Relaxed structures from a DFT study of the reaction Al-N-H* + BCl3 → Al-N-BCl2* + HCl (next cycle's ligand exchange; following N-H* + AlMe3 → N-AlMe2* + CH4 and then N-AlMe2* + NH3 → N-AlMe(NH2)* + CH4 and then N-AlMe(NH2)* + NH3 → N-Al(NH2)2* + CH4; the grafted Al is bonded to one N and two NH2 of the surface) on β-Si3N4(0001) with 6.0 NH2 and 6.0 NH per nm²

They can include metastable forms, forms that only their symmetry keeps from distorting, and reference structures, such as a clean host or a free molecule. Many lattices were held, and may come from another functional. Learned potentials proposed many of the starting structures, and made any amorphous part.

A slab (1 Al, 1 B, 2 Cl, 47 H, 71 N and 45 Si atoms), relaxed in r2SCAN+rVV10 with the first 60 atoms held:
167
Lattice="13.1581 0 0 -6.5791 11.3953 0 0 0 25" pbc="T T F"
H 10.907 0.976 6
H 6.859 1.361 6
H 1.971 1.461 6
H 4.328 4.775 6
H 0.28 5.159 6
H 8.55 5.26 6
H -2.251 8.573 6
H 6.859 8.958 6
H 1.971 9.058 6
H 4.546 1.866 6.36
H -0.657 2.727 6.36
H 9.268 3.005 6.359
H -2.033 5.664 6.36
H 5.922 6.525 6.36
H 2.69 6.803 6.359
H 4.546 9.463 6.36
H -0.657 10.323 6.36
H -3.89 10.602 6.359
N 8.772 0 7.197
Si 10.487 0.212 7.197
Si 7.731 1.378 7.197
Si 1.52 2.207 7.197
N -0.203 2.392 7.197
N 4.609 2.426 7.197
N 8.752 2.779 7.197
N 2.193 3.798 7.197
Si 3.908 4.011 7.197
Si 1.152 5.177 7.197
Si 8.099 6.006 7.197
N -1.97 6.225 7.197
N 6.376 6.19 7.197
N 2.173 6.577 7.197
N -4.386 7.597 7.197
Si -2.672 7.809 7.197
Si 7.731 8.975 7.197
Si 1.52 9.804 7.197
N -0.203 9.989 7.197
N 4.609 10.023 7.197
N -4.406 10.375 7.197
N 4.386 0 8.649
N 10.985 1.02 8.649
N 1.97 1.372 8.649
N 6.782 1.406 8.649
Si 5.059 1.591 8.649
Si -1.152 2.42 8.649
Si 9.251 3.586 8.649
N -2.193 3.798 8.649
N 4.406 4.818 8.649
N 0.203 5.205 8.649
N 8.549 5.171 8.649
Si -1.52 5.39 8.649
Si 5.427 6.218 8.649
Si 2.672 7.384 8.649
N 4.386 7.597 8.649
N -2.173 8.617 8.649
N 1.97 8.969 8.649
N 6.782 9.003 8.649
Si 5.059 9.188 8.649
Si -1.152 10.017 8.649
Si -3.908 11.183 8.649
N 8.772 0.002 10.122
Si 10.494 0.203 10.095
Si 7.74 1.392 10.097
Si 1.508 2.206 10.103
N -0.216 2.399 10.09
N 4.611 2.405 10.091
N 8.755 2.799 10.094
N 2.192 3.797 10.125
Si 3.912 3.997 10.108
Si 1.158 5.186 10.103
Si 8.086 6.013 10.1
N -1.96 6.212 10.097
N 6.36 6.194 10.098
N 2.183 6.589 10.096
N -4.386 7.603 10.133
Si -2.663 7.797 10.104
Si 7.732 8.988 10.099
Si 1.51 9.809 10.092
N -0.216 9.975 10.1
N 4.612 10.011 10.1
N -4.401 10.387 10.097
N 10.985 1.02 11.531
N 6.79 1.405 11.543
Si 5.07 1.554 11.537
Si 9.245 3.617 11.549
Si 2.679 7.397 11.549
N 1.98 8.981 11.543
N 6.779 9.011 11.547
N 1.959 1.369 11.553
Si -1.16 2.415 11.551
N -2.192 3.806 11.649
N 4.407 4.793 11.566
N 0.223 5.237 11.563
N 8.541 5.195 11.555
Si -1.499 5.392 11.563
Si 5.409 6.202 11.556
N -2.165 8.586 11.569
Si 5.054 9.218 11.59
Si -1.146 9.981 11.571
Si -3.916 11.189 11.564
N 4.389 7.605 11.655
N -2.189 11.359 11.654
N -0.141 2.425 12.923
N 4.56 2.393 12.912
N 8.718 2.766 12.931
N 6.421 6.218 12.929
Si 10.502 0.241 13
Si 7.712 1.388 13.006
Si 1.553 2.218 13.016
Si 3.929 3.966 13.039
Si 1.166 5.163 13.022
Si 8.105 6 13.028
N -2.021 6.249 12.951
N 2.191 6.541 12.954
Si -2.689 7.818 13.031
Si 7.709 8.942 12.987
Si 1.595 9.85 12.976
N -0.114 9.986 12.958
N 4.571 10.061 12.994
N -4.437 10.318 12.953
N 2.211 3.808 13.145
N 8.787 0.043 13.154
N 8.757 7.594 13.194
H 4.147 1.77 13.606
H 9.501 2.704 13.583
H -0.472 3.112 13.602
H -2.427 5.608 13.633
H 2.948 6.555 13.641
H -3.671 10.255 13.627
H -0.444 10.694 13.619
H 5.903 6.489 13.759
N 10.873 1.25 14.352
N 6.727 1.276 14.419
N 2.123 1.41 14.426
N 0.17 5.083 14.428
N 8.647 5.182 14.445
N -2.261 8.741 14.425
N 2.264 9.04 14.415
N 6.655 9.017 14.437
N 4.518 4.516 14.544
H 1.924 8.081 14.478
H 1.83 0.467 14.624
H 11.813 1.526 14.588
H 6.008 1.97 14.574
H 8.353 4.227 14.589
H 5.527 4.418 14.604
H -0.5 5.823 14.584
H -1.285 8.966 14.558
Al 4.484 9.078 14.585
H 4.304 5.471 14.839
H 6.709 9.974 14.789
H 10.22 1.352 15.113
N 4.375 7.339 15.205
H 7.055 8.446 15.18
H 7.213 1.048 15.276
H 2.202 1.974 15.262
H 0.655 4.828 15.279
H 8.633 5.718 15.302
H -2.698 8.451 15.29
H 1.964 9.538 15.252
H 5.166 7.11 15.804
H 3.577 7.233 15.828
H 4.255 11.147 15.895
N 4.563 10.201 16.093
B 5.207 10.135 17.3
Cl 6.061 8.66 17.871
Cl 11.899 0.142 18.406
